Q: What does EAM (force field) give for FePt4Ni4 (I4/mmm)?
A: The single-crystal elastic constant C44 is 81.49 GPa, the Poisson's ratio (Hill) is 0.375, the longitudinal sound velocity vl (polycrystalline) is 4.147 km s⁻¹, the vt (polycrystal) is 1.853 km s⁻¹ and the Debye temperature from elastic constants is 268.9 K.